1. rhombohedral Ge2BiSbTe5 [R3m, rhombohedral]: r2SCAN+rVV10 cell parameter a 4.233 Å, unit-cell parameter c 54.06 Å, calculated density 6.615 g cm⁻³, average nearest-neighbor distance ⟨dNN⟩ 2.939 Å